Computed values

crystal	space group	system	method	remark	result
Y5As	R-3m	-	HSE06	-	electronic density of states near the Fermi level (within about 0.2 eV) 1.003 states/eV per atom
intermetallic LiPtPd2	P4/mmm, #123	on the lattice of MgPtPd2	GGA-PBEsol	-	electronic density of states near the Fermi level (within about 0.2 eV) 0.866 states/eV per atom; mean Fermi velocity ⟨v_F⟩ 3.531 10⁵ m/s; Hill shear modulus 49.88 GPa; polycrystalline Young's modulus (Hill) 130.6 GPa; elastic stiffness coefficient c11 154.5 GPa; elastic stiffness coefficient c12 80.08 GPa
intermetallic RhCu5	P2/m, #10	-	r²SCAN	-	electronic density of states near the Fermi level (within about 0.2 eV) 0.475 states/eV per atom; spin polarization around the Fermi energy -9.53 %; Hill shear modulus 59.76 GPa; polycrystalline Young's modulus (Hill) 161.2 GPa; largest on-site spin moment 0.370 Bohr magnetons; Poisson's ratio (Voigt–Reuss–Hill average) 0.349
intermetallic RhNiCu3Al5	P4mm, #99	-	LDA	-	electronic density of states near the Fermi level (within about 0.2 eV) 0.314 states/eV per atom
titanium copper boride TiCuB	Cmcm, #63	-	GGA-PBEsol	-	electronic density of states near the Fermi level (within about 0.2 eV) 0.363 states/eV per atom; relative energy vs. the P-3m1 polymorph -173.7 meV per atom
FeCoPd2	P3m1	-	v2-sregTM	-	electronic density of states near the Fermi level (within about 0.2 eV) 1.020 states/eV per atom; mean Fermi velocity ⟨v_F⟩ 2.882 10⁵ m/s; spin polarization around the Fermi energy -66.78 %; largest on-site spin moment 2.854 Bohr magnetons
silver copper chloride AgCu2Cl4	P-42m, #111	at 2 GPa	r2SCAN-L	doubtful: the average over energy may be far from the value at the Fermi level itself, and can even change the other way	electronic density of states near the Fermi level (within about 0.2 eV) 1.069 states/eV per atom
indium gold aluminum germanide In3AuAl3Ge2	P-62m, #189	+2.4% biaxial strain in the (10-10) plane	MS1	-	electronic density of states near the Fermi level (within about 0.2 eV) 0.384 states/eV per atom
titanium platinum selenide TiPtSe4	P2/m, #10	on the lattice of TiPtS4	r2SCAN+D3(BJ)	-	electronic density of states near the Fermi level (within about 0.2 eV) 0.177 states/eV per atom
intermetallic Sc4Ag2MgAl	R-3m, #166	-	OFR2	-	electronic density of states near the Fermi level (within about 0.2 eV) 0.906 states/eV per atom
intermetallic Y2Co2In	Immm, #71	-	GGA-PBEsol	-	electronic density of states near the Fermi level (within about 0.2 eV) 0.785 states/eV per atom; spin polarization around the Fermi energy 6.04 %; largest on-site spin moment 0.267 Bohr magnetons
platinum silver fluoride PtAgF6	R-3, #148	at 12 GPa	r²SCAN	-	electronic density of states near the Fermi level (within about 0.2 eV) 0.906 states/eV per atom